DFT results

compound & space group & system & theory & remark & result \\
\hline
Pt & No. 225 & substitutional Si on the Pt site at the (111) intrinsic stacking fault & RPBE on r2SCAN geometries & not checked against measurements; a lower structure may be missing & segregation energy at the site closest to the fault plane (negative = bound) -0.058 eV \\
Nb in place of one Si atom 1.4 Å below the Si-terminated MnP-type RhSi(011) surface & - & axes b < a < c & rev-vdW-DF2 & this method missed its lab check on pure metals; a whole plane shifted sideways, so it may depend on the slab's size; reference state: a whole plane shifted sideways, so it may depend on the slab's size & energy of the impurity at this site relative to the same kind of site 4.2 Å deep (negative means more stable here) -0.12 eV \\